Simulation summary

Calculations on the etch step (*Ge)(*GeH)(*Si)SiH + HF(g) → (*Ge)(*GeH)(*Si)SiF + H2(g) (HF replacing H) on Si0.5Ge0.5(100)-(2×1), with one H on each dimer atom (at a site where one Si atom starts bonded to H at 1.49, Si at 2.36, Ge at 2.40, Ge at 2.45 Å, 1.22 nm² cell) with r2SCAN+rVV10 (remark: this method missed its lab check on barriers; one random arrangement of the alloy) yield an activation energy from the adsorbed state of 1.31 eV, a TS energy relative to separated reactants of 1.07 eV, an energy barrier of the back reaction from the adsorbed products of 2.15 eV and a maximum energy climb along the path through desorption, from any state to a later one of 1.31 eV.

Calculations on a cadmium atom occupying a carbon lattice site in β-SiC with HSE06 yield a (3+/4+) charge transition level above the VBM of 0.61 eV and a (3+/4+) charge transition level below the CBM of 1.62 eV.